DFT results

Calculations on an AlScN2(11-20) slab (space group R3m) (t_film = 4.8 Å) with LDA yield a surface energy of 1.88 J/m².
With LDA, we obtain for a pyrite-type platinum diantimonide(111) slab (space group Pa-3) (t_film = 11.2 Å) (remark: doubtful: it includes the strain energy of another functional's geometry) a surface energy of 1.24 J/m².
Calculations on the (11-20) surface of In2AlSb2As (space group P3m1) (4.4 Å film) with PBE (remark: doubtful: it includes the strain energy of another functional's geometry) yield a surface energy of 0.37 J/m².
With LDA, we obtain for a VTiSi4(010) slab (space group P21/m) (t_film = 7.1 Å) (remark: doubtful: it includes the strain energy of another functional's geometry) a surface energy of 1.91 J/m².